DFT results

At the r2SCAN+rVV10 level, the reaction O-P(NMe2)2* + H2O → O-P(NMe2)(OH)* + HNMe2 (co-reactant's ligand exchange; following O-H* + P(NMe2)3 → O-P(NMe2)2* + HNMe2; the grafted P is bonded to one O of the surface) on α-cristobalite SiO2(101) with 4.9 single silanols per nm² (1.63 nm² cell) shows a zero-point correction to the activation barrier (from the adsorbed state) of -0.05 eV, a zero-point correction to the transition-state energy (relative to the separated reactants) of 0.07 eV, a zero-point correction to the adsorption energy before reaction of 0.12 eV and a zero-point correction to the reaction energy (from the separated reactants to the separated products) of 0.05 eV.